Simulation summary

With DFT-r2SCAN, we obtain for SiC [F-43m] (under uniaxial tension along [211], all other stress components relaxed) a lateral strain in the [01-1] direction at 1% elongation of -0.2 %, a lateral strain in the [01-1] direction at 2.5% elongation of -0.4 %, a lateral strain in the [01-1] direction at 5% elongation of -0.8 %, a lateral strain in the [01-1] direction at 7.5% elongation of -1.0 %, a lateral strain in the [01-1] direction at 10% elongation of -1.2 % and a lateral strain in the [01-1] direction at 12.5% elongation of -1.3 %.